Calculated properties

Eu3Au7B2 [P63/mmc]; PBE+U; a-axis lattice constant 6.000 Å; unit-cell parameter c 15.31 Å
tetragonal Ti2CTe2 [I4/mmm, No. 139]; DFT-PBE (remark: doubtful: it includes the strain energy of another functional's geometry); formation energy from the elements -0.47 eV atom⁻¹
InGa3B2Sb6 [P3m1]; PET-OMAD-S (machine-learned potential); formation energy from the elements 0.22 eV atom⁻¹
Hf3Nb5N8 [Fmm2], +1.5% biaxial strain in the (001) plane; DFT-PBEsol (remark: doubtful: the average over energy may be far from the value at the Fermi level itself, and can even change the other way); N(E) within ~0.4 eV of E_F 0.335 states/eV per atom